First-principles data

MgInAlO4 (Cm), neutral O interstitial, 28-atom cell, from the pure elements
functional: HSE06 hybrid DFT
remark: doubtful: it includes the strain energy of another functional's geometry
defect formation enthalpy ΔHf: 1.69 eV

Ba2SeH2(10-11) (P-3m1), 13.9 Å film
functional: HSE06 hybrid DFT
surface energy σ: 0.66 J/m²

SrPd4Bi2, (001) surface slab, about 11 Å thick (on the ordered crystal's own axes), with Sn for the outermost Bi
functional: N12
N(E) within ~0.2 eV of EF: 0.594 states/eV per atom

MgLaAu2Zn2(10-10) (P-3m1), 3.9 Å film
functional: DFT (PBEsol)
E_vac − EF: 4.15 eV

Sc8InS4 (I4/m)
functional: DFT (PBEsol)
lowest optical phonon frequency at Γ (imaginary shown as negative): 60.73 cm⁻¹

YAl3O6, (100) film, about 10 Å thick (on the ordered crystal's own axes), with Sc for the outermost Al
functional: HSE06 hybrid DFT
computed smallest valence-to-conduction band gap at the same k-point: 2.173 eV

V2MoAu(1 1 0) (P4/mmm), 8.8 Å film
functional: r²SCAN+D3(BJ)+SOC
N(E) within ~0.2 eV of EF: 1.046 states/eV per atom

Ti4VGe3 (C2/c), Mn substituting for V, 1 in 4
functional: r2SCAN meta-GGA
lattice constant a: 11.07 Å
lattice parameter b: 9.885 Å
lattice constant c: 4.985 Å
average distance from the impurity site to the 6 nearest atoms: 2.486 Å
change in cell volume per atom: -0.868 %

GdCu4In (F-43m), neutral antisite Cu on the In sublattice, 24-atom cell
functional: DFT (PBEsol)
mean outward NN displacement Δr around the defect: -0.040 Å
largest displacement of a host atom: 0.138 Å

Sc2GeSe (R-3m)
functional: DFT (PBEsol)
N(E) within ~0.4 eV of EF: 0.282 states/eV per atom

YH6Cu3O6Cl3 (P-3m1), S dopant on a Cl site (14-fold site), 1 in 6
functional: r2SCAN meta-GGA
remark: not the ground state; doubtful: the cells may be in different spin or electronic states, so their differences needn't come from the stated change
net spin magnetization integrated over the cell: 5 Bohr magnetons

Mg9LaSc2 (C2/m), neutral Sc vacancy, 36-atom cell, from the pure elements
functional: HSE06 hybrid DFT
remark: doubtful: it includes the strain energy of another functional's geometry
defect formation enthalpy ΔHf: 1.74 eV

Zr4GaPN2 (P-6m2), neutral antisite Ga on the N sublattice, 32-atom cell, from the pure elements
functional: DFT (PBEsol)
defect formation enthalpy ΔHf: 5.48 eV

TaNb2VN4(11-20) (P-6m2), 5.8 Å film
functional: DFT (PBEsol)
average nearest-neighbor distance: 2.038 Å
z_max − z_min of the slab's atomic positions: 4.224 Å
shortest interatomic distance: 1.906 Å

Sc2ZrCoCu2Al3(0 1 0) (Amm2), 11.3 Å film
functional: PET-OMat-S (machine-learned potential)
surface energy σ: 1.41 J/m²

VAu6Ag (P4/mmm)
functional: r2SCAN meta-GGA
N(E) within ~0.4 eV of EF: 0.616 states/eV per atom
maximum site-projected spin moment: 2.766 Bohr magnetons

IrZn2Ge(0001) (P63/mmc), 16.4 Å film
functional: rev-vdW-DF2
remark: doubtful: it includes the strain energy of another functional's geometry
surface energy σ: 1.35 J/m²

ZrVN2 (P4/mmm)
functional: DFT (PBEsol)
N(E) within ~0.4 eV of EF: 0.724 states/eV per atom
spin polarization P close to the Fermi level: 28.25 %
maximum site-projected spin moment: 0.738 Bohr magnetons

GaAl6N3P4 (R3m)
functional: HSE06 hybrid DFT
computed widest gap in the density of states around EF: 0.206 eV
computed gap between the highest occupied and lowest unoccupied levels: 0.206 eV

ZrTa2AlC2 (P63/mmc), neutral H at an interstitial site, 48-atom cell, from the pure elements
functional: PET-OMAD-S (machine-learned potential)
defect formation enthalpy ΔHf: 0.08 eV

MgTi(1 0 1) (P4/nmm), 8.2 Å film
functional: SCAN+rVV10
remark: doubtful: it includes the strain energy of another functional's geometry
surface energy σ: 1.57 J/m²

Ti2WCu4Al(0 1 0) (P21/m), 6.7 Å film
functional: DFT (PBEsol)
E_vac − EF: 4.02 eV

Cd4HgS4Te(1 0 0) (Imm2), 8.5 Å film
functional: HSEsol
valence band maximum below the vacuum level: 5.79 eV

Cd8Se3Te5 (Cm), Mn dopant on a Cd site (site 5 of 5), 1 in 16
functional: HSE06 hybrid DFT
computed widest gap in the density of states around EF: 1.341 eV
computed gap between the highest occupied and lowest unoccupied levels: 1.341 eV
net spin magnetization integrated over the cell: 5 Bohr magnetons
maximum site-projected spin moment: 4.560 Bohr magnetons